DFT results

With HSE06, we obtain for the Na-N pair (Na$_{Mg}$–N$_{O}$) in magnesium oxide (-1 charge state, total spin 1/2, approximate point group C_4v) a combined contribution of all magnesium atoms to the net spin magnetisation of 0.04 electrons, a combined contribution of all nitrogen atoms to the net spin magnetisation of 0.82 electrons, a combined contribution of all sodium atoms to the net spin magnetisation of 0.04 electrons and a combined contribution of all oxygen atoms to the net spin magnetisation of 0.10 electrons.